Calculated properties

With transition-state theory on r2SCAN+rVV10, we obtain for the reaction GeH3Cl(g) → GeH3* + Cl* (dissociative adsorption; GeH3 goes to the Si rest atom and Cl to the Si adatom) at an adatom and the nearest rest atom (bare Si and bare Si) on clean Si(111)-2×2 with adatoms (1.54 nm² cell) (remark: this method missed its lab check on barriers) a log10 r (r in s⁻¹ per free site), from the gas phase at 1 Torr and 400 °C of 1.2, a log10 r (r in s⁻¹ per free site), from the gas phase at 1 Torr and 600 °C of 1.5, a log10 r (r in s⁻¹ per free site), from the gas phase at 1 Torr and 800 °C of 1.8, a log10 r (r in s⁻¹ per free site), from the gas phase at 1 Torr and 1000 °C of 2.0, a log10 k$_{ads}$→TS (k in s⁻¹) at 400 °C of 9.3 and a log10 k$_{ads}$→TS (k in s⁻¹) at 600 °C of 10.0.
Calculations on scission of surface-bound SiFN(CH$_3$)$_2$ into surface-bound N(CH$_3$)$_2$ and SiF on the Si/Ti termination of Ti$_5$Si$_3$(0001) with harmonic transition-state theory on optB88-vdW//rev-vdW-DF2 (remark: the same calculation in rev-vdW-DF2 missed its lab check on barriers; the program warned about an electronic state) yield a log10 k$_{fwd}$ (s⁻¹) at 200 °C of -0.1, a log10 k$_{fwd}$ (s⁻¹) at 300 °C of 2.3, a log10 k$_{fwd}$ (s⁻¹) at 400 °C of 4.0 and a log10 of the site-normalized backward rate constant in s⁻¹ at unit coverages, 300 °C of 4.4.